Simulation summary

formula, system, method, remark, result
amorphous HfAl2O5 network, "reaction Al-O + HF → Al-F + H-O of one molecule with one Al-O bond, lowest obtained in a survey of bonds of the same type", rev-vdW-DF2 on r2SCAN+rVV10 geometries, the same calculation in r2SCAN+rVV10 missed its lab check on reaction energies; a learned potential made the glass; the search is unsure in glasses with a metal; includes a lasting rearrangement of the glass, energy of the product minus that of the free molecule plus the empty glass -1.34 eV
reaction Al(CH3)3* + IrF6* → Al(CH3)3F* + IrF5* on the Al/Ir-terminated IrAl(110) surface, -, RPBE//rev-vdW-DF2, this method puts whole depositions too far uphill; a bond is so stretched that an adsorbate may be little more than its pieces; the surface itself rearranges, ΔE of reaction with adsorbates at infinite separation -2.81 eV
borophosphosilicate glass with a 3:2:14 molar ratio of boron to phosphorus to silicon (model composition Si28B6P4O75), "reaction B-O + HF → B-F + H-O of one molecule with one B-O bond, attack on B in one BO3 unit, breaking a representative 1.36 Å bond to the O that bridges 1 B and 1 Si at 127°", r2SCAN+rVV10, this method missed its lab check on reaction energies; the glass is a bond-switching model; the attacked bond doesn't fully break, energy of the product minus that of the free molecule plus the empty glass -0.34 eV
bimolecular surface reaction of Al(CH3)3 and RhCl(CO)2 adsorbates to Al(CH3)3Cl and Rh(CO)2 adsorbates on the (111) face of rhodium, -, rev-vdW-DF2, this method puts whole depositions too far uphill; a pose with a barely broken bond is lower, ΔE of reaction with adsorbates at infinite separation 1.08 eV
CH3C(CH2)NH(ads) → CH3C(CH2)N(ads) + H(ads) on Si-terminated NiSi2(111), -, r2SCAN+rVV10//rev-vdW-DF2, not checked against measurements, ΔE of reaction with adsorbates at infinite separation 0.07 eV
bare Ru(0001), "reaction Ru(tmm)(CO)3 → C7H5O3Ru* + H* (by C-H scission; Ru(tmm)(CO)3 = tricarbonyl(trimethylenemethane)ruthenium) at a full inhibitor layer of HCOOH (bound by HCOOH → CHO2* + ½ H2; 7.6 per nm²), 1.57 nm² cell", rev-vdW-DF2//r2SCAN+rVV10, "not checked against measurements; the inhibitors move aside, over an unknown barrier", "reaction energy with the products still adsorbed, referenced to the separated reactants 2.48 eV"
amorphous SiO2 surface with an OH density of 4.1 nm⁻², "reaction O-[C3H9Si]* + RuCp2 → O-Ru(C5H5)* + [C3H9Si]C5H5 (RuCp2 = bis(cyclopentadienyl)ruthenium) at a full inhibitor layer of (dimethylamino)trimethylsilane (bound by SiMe3(NMe2) + H* → SiC3H9* + C2H7N; 2.8 per nm²), less one molecule per cell,, 1.45 nm² periodic slab model", ωB97M-V//r2SCAN+rVV10, not checked against measurements; one patch of a glass that a learned potential made; the slab has a lower form, "reaction energy with the products still adsorbed, referenced to the separated reactants 2.25 eV; overall reaction energy, separated reactants to separated products 3.22 eV"
bare W(110), "reaction Si(nPr)Cl3 → SiC3H7Cl* + Cl* + Cl* (in which further bonds part too; Si(nPr)Cl3 = trichloro(propyl)silane), 1.13 nm² cell", optB88-vdW//r2SCAN+rVV10, not checked against measurements; other bonds change too, "ΔE_rxn (separated reactants → adsorbed products, surface annealed) -3.46 eV"